DFT results

According to r2SCAN, RhPtZn2 (P4/mmm, No. 123) (remark: the crystal is unstable) has a ΔE for loss of Zn as a solid of 0.98 eV per Zn atom.
According to r2SCAN, trizirconium tetranitride (Pnma, No. 62) has a mass per unit volume of 6.62 g/cm3 and a cohesive energy of 6.91 eV/atom. Experimentally, Zr3N4 (phase not stated) has a density of 5.9 g/cm³.